Computed values

Si substituting for Ge (site 5 of 6) in GeS2 in Pc (1 in 12) was studied in GGA-PBEsol, where its a-axis lattice constant equals 6.795 Å, its length of lattice vector b equals 22.44 Å, its cell parameter along the c axis equals 6.796 Å, its average distance from the dopant site to its 4 nearest neighbors equals 2.143 Å and its volume change per atom equals -0.459 %.

A Ru atom occupying a Pb lattice site (RuPb) in α-PbO in P4/nmm (1 in every 16 substituted) was studied in mBEEF (remark: doubtful: differences from other cells or methods may come from unequal k-meshes, smearings or other settings), where its highest spin magnetic moment among all atomic sites equals 1.616 Bohr magnetons.